crystal; symmetry; theory; result
Gd2SiO4Te; Pbcm; r2SCAN; "nearest neighbours (Si–O) 1.63 Å; nearest neighbours (Gd–O) 2.43 Å; nearest neighbours (Gd–Te) 3.12 Å"
WK6P4; P63mc; r²SCAN + spin-orbit coupling; "valence spin splitting 0.00 meV; conduction spin splitting 0.00 meV"
AuCuLa2; Pmc21; r2SCAN; resistivity times mean free path along worst axis 36.2 ×10⁻¹⁶ Ω m²
Hf7Ca2O16; R-3; r2SCAN; r2SCAN gap without the coupling 4.91 eV